Calculated properties

the reaction Ni(CH2CHCH2)(Cp)* → Ni(CH2CHCH)(Cp)* + H* on Ni-terminated δ-Ni2Si(100) (axes b < a < c) precovered with 1.9 CH2CHCH2 per nm², 1.05 nm² cell by optB88-vdW//rev-vdW-DF2 (remark: the same calculation in rev-vdW-DF2 missed its lab check on clean surfaces' barriers; the layer rearranges into a higher form than its reference, and a lower one may exist; an adsorbate's ring lies on the surface, and has nearly left its metal) -> intrinsic activation energy of the surface step, from the adsorbed reactant 0.76 eV
tetragonal rutile tin(IV) oxide, yttrium at the tin position (Y_Sn), net spin moment: 2 μB for charge +1, 1 μB for charge 0 by DD-r2SCAN (remark: such values missed their lab check) -> photon energy of vertical emission on electron capture at charge +1, if radiative 1.62 eV, vertical valence-band-to-defect transition energy, initial charge +1 2.37 eV
Cu(acac)2 adsorbed on Al-terminated θ-CuAl2(001) precovered with 3.8 CH3 per nm², 1.83 nm² cell, acac: acetylacetonate by RPBE//rev-vdW-DF2 (remark: the same calculation in rev-vdW-DF2 missed its lab check on clean surfaces; the surface itself rearranges; an adsorbed state may be short-lived; it may split as it lands; the search may have missed a lower arrangement of the layer; the clean surface was searched harder than the layer) -> shift in adsorption energy vs. the clean surface (positive if weaker) 1.05 eV
α-cristobalite SiO2(101) surface with 4.9 single silanol groups per nm², band of the Si-O stretch of OH bonded to Si (mixed with the bend of OH bonded to Si; motion of the slab's own bonds; the highest in wavenumber of 3 such; one mode per cell) at the reacting site after the step O-HfBr3* + H → O-HfBr2* + HBr (earlier: HfBr4 binds at O-H and loses Br as HBr), cell covering 1.6 square nanometres by r2SCAN+rVV10 (remark: such values missed their lab check in r2SCAN+rVV10; the product may have lower forms) -> harmonic wavenumber 976 cm^-1
(2×1)-reconstructed Si(100) surface with each dimer atom capped by a single H, band of the Si-H stretch of SiH bonded to three Si (the higher in wavenumber of 2 such; 2 modes per cell) at the reacting site after the step Si-H* + Mo(NtBu)2(NMe2)2 → Si-Mo(NtBu)2(NMe2)* + HNMe2, cell covering 1.2 square nanometres by r2SCAN+rVV10 (remark: not checked against measurements; the product may have lower forms) -> infrared band strength per cell for out-of-plane polarisation 16 km/mol
boron monoarsenide (BAs) (F-43m), [100] tensile test at a constant confining pressure of 8 GPa, other stresses relaxed, stress and strain measured from the hydrostatically compressed state by r²SCAN -> B-As bond length (most elongated bond of this type) under a tensile strain of 0% 2.037 Å, B-As bond length (most elongated bond of this type) under a tensile strain of 1% 2.041 Å, B-As bond length (most elongated bond of this type) under a tensile strain of 2.5% 2.047 Å, B-As bond length (most elongated bond of this type) under a tensile strain of 5% 2.059 Å, B-As bond length (most elongated bond of this type) under a tensile strain of 7.5% 2.072 Å, B-As bond length (most elongated bond of this type) under a tensile strain of 10% 2.086 Å
zero-bias junction of FE ZrO2(001) (Pca2_1) with Ti-terminated TiN(111) on both sides, 8 cation planes thick, rock-salt TiN strained to fit the film, abrupt single-domain model, polarization counted from cubic fluorite, with 1/2 O removed and 1/2 F added for each outermost cation at its top interface by spin-polarized r2SCAN+rVV10 on geometries relaxed without spin (remark: not checked against measurements) -> energy per unit area for upward polarization relative to downward -0.28 J m⁻²
the reaction Al(CH3CH(CH2)CH3)2(Me-amd)* → Al(CH3CH(CH2)CH3)(Me-amd)* + CH3CH(CH2)CH3* on Al-terminated NiAl(100), Me-amd: N,N'-dimethylacetamidinate by rev-vdW-DF2 (remark: this method missed its lab check; the saddle is mainly another motion than the bond's breaking) -> intrinsic activation energy of the surface step, from the adsorbed reactant 0.09 eV, TS energy vs. gas-phase reactant -2.99 eV
zircon-type ZrSiO4, beryllium at the zirconium position (Be_Zr) by DD-RSH-CAM (remark: a charge may not be stable) -> emission FWHM at room temperature for electron capture in charge state -1 0.90 eV
the gas-phase ligand exchange Rh(CH2CHCH2)3 + GeH4 → RhH(CH2CHCH2)2 + GeH3CH2CHCH2 by PW6B95-D3(BJ)//ωB97X-D3(BJ) (remark: not checked against measurements) -> enthalpy change of the reaction at 298 K 38.3 kJ/mol
rutile GeO2 (P42/mnm), Os on Ge's site, charge +1, spin 3/2, about D2h symmetry by DD-PBE0 on HSE06 geometries (remark: the ground state is unsure) -> total spin population on the Ge atoms 0.06 electrons, total spin population on the O atoms 0.88 electrons, total spin population on the Os atoms 2.06 electrons
4H-carborundum, magnesium-beryllium pair (Mg_Si–Be_Si), energetically preferred configuration in each charge state by HSE06 (remark: the spin is unsure; not checked against measurements) -> formation energy relative to the unstrained crystal at -1.5% hydrostatic volume strain, charge -1, Fermi energy at the valence band edge 114 meV, formation energy relative to the unstrained crystal at +1.5% hydrostatic volume strain, charge -1, Fermi energy at the valence band edge -129 meV, strain-induced shift in formation energy under -2% in-plane biaxial strain on (001), q = -1, E_F = E_VBM -100 meV, strain-induced shift in formation energy under +2% in-plane biaxial strain on (001), q = -1, E_F = E_VBM -324 meV, change in defect formation energy at -1% strain under uniaxial stress along [100] for charge state -1, most favorable orientation, Fermi level at the VBM -160 meV, change in defect formation energy at +1% strain under uniaxial stress along [100] for charge state -1, most favorable orientation, Fermi level at the VBM -136 meV
polar orthorhombic HfO2 with Ce substituting for 6.25% of the cations, +3% biaxially strained (001) film, disorder represented by a single Hf30Ce2O64 SQS, concerted polarization flip, polar and spacer layers exchanging roles by LDA (remark: not checked against measurements) -> ΔE_sw (switching barrier) 12.8 meV per formula unit, total energy change on polarization reversal with the dopant configuration frozen 0.0 meV per formula unit, spontaneous polarization P_s (half the switched charge along c) 44.4 μC/cm²
gaseous FeBr2, name: iron dibromide by binary-encounter-Bethe (BEB) theory on G0W0 levels//ωB97X-D3(BJ) (remark: not checked against measurements) -> maximum total ionisation cross section by electron impact 11.8 Å², electron energy at the ionization cross section maximum 66 eV
Hf0.5Zr0.5O2 in the tetragonal P42/nmc phase with 6.25% yttrium and 6.25% phosphorus substitution on the cation sublattice, 0 GPa, Hf14Zr14Y2P2O64 quasirandom supercell, single configuration by HSE06 (remark: not checked against measurements; the tetragonal cell is distorted, and is tetragonal only on average) -> shortest pseudocubic lattice parameter 5.083 Å, intermediate pseudocubic lattice parameter 5.115 Å, longest edge of the pseudocubic cell 5.193 Å
gas-phase ligand exchange MgCp2 + AlH3 → MgHCp + AlH2Cp by collision-limit rate theory on ωB97M-V//ωB97X-D3(BJ) (remark: not checked against measurements; no saddle was found, and the real rate may be far lower) -> log10 of an upper limit on the reaction probability per collision at 100 °C in the high-pressure limit -5.6, log10 of an upper limit on the reaction probability per collision at 200 °C in the high-pressure limit -4.0, log10 of an upper limit on the reaction probability per collision at 300 °C in the high-pressure limit -3.0, log10 of an upper limit on the reaction probability per collision at 400 °C in the high-pressure limit -2.2